DFT results

Q: What does r2SCAN+SOC give for electrons as charge carriers in Cu<sub>2</sub>CdSiTe<sub>2</sub>S<sub>2</sub> (space group C2, no. 5)?
A: The largest ratio of power factor to scattering time at 300 K with a thermopower of at least 100 μV/K in magnitude is 1.5 ×10¹⁰ W/(m K² s), the largest ratio of power factor to scattering time at 600 K with a thermopower of at least 100 μV/K in magnitude is 13 ×10¹⁰ W/(m K² s) and the largest ratio of power factor to scattering time at 900 K with a thermopower of at least 100 μV/K in magnitude is 29 ×10¹⁰ W/(m K² s).